Calculated properties

Formula & Space group & Functional & m* of holes at 17° from the normal to (001) [mₑ] & Valence-band hole effective mass at an angle of 17° to a [mₑ] & Hole effective mass along the b axis [mₑ] \\
\hline
monoclinic Ge1 S4 Sn2 & P2_1/m & r2SCAN+rVV10 & 0.41 & 0.52 & 1.5 \\